Calculated properties

r2SCAN meta-GGA run on tetragonal WBO4 (I4_1/a) finished: largest atom-resolved magnetic moment = 0.49 μ_B, Js = 0.00 T, lowest energy among non-FM spin configurations, referenced to FM = -16 meV per magnetic atom
r2SCAN meta-GGA run on cubic KPdCrF6 (F-43m) finished: largest atom-resolved magnetic moment = 2.46 μ_B, Js = 0.43 T, lowest energy among non-FM spin configurations, referenced to FM = 23 meV per magnetic atom
r2SCAN meta-GGA run on cubic NaSrCrH6 (F-43m) finished: largest atom-resolved magnetic moment = 2.05 μ_B, Js = 0.00 T, lowest energy among non-FM spin configurations, referenced to FM = -4 meV per magnetic atom
r²SCAN+rVV10 run on orthorhombic V6SeS11 (Pmn2_1) finished: largest atom-resolved magnetic moment = 0.93 μ_B, Js = 0.00 T, lowest energy among non-FM spin configurations, referenced to FM = -2 meV per magnetic atom
r2SCAN meta-GGA run on Th2RuC2 (I4/mmm) finished: largest atom-resolved magnetic moment = 0.83 μ_B, Js = 0.00 T, abs(P(EF)) = 0.0 %
r2SCAN meta-GGA run on orthorhombic Cu5Zn2O8 (Immm) finished: largest atom-resolved magnetic moment = 0.40 μ_B, Js = 0.06 T, abs(P(EF)) = 23 %, lowest energy among non-FM spin configurations, referenced to FM = 0.0 meV per magnetic atom
GGA-PBE run on cubic LiTi2Pd (Fm-3m) finished: largest atom-resolved magnetic moment = 0.57 μ_B, Js = 0.32 T, abs(P(EF)) = 33 %, lowest energy among non-FM spin configurations, referenced to FM = 0.0 meV per magnetic atom
r2SCAN meta-GGA run on monoclinic NaEuTi2O6 (Cm) finished: largest atom-resolved magnetic moment = 6.00 μ_B, Js = 0.00 T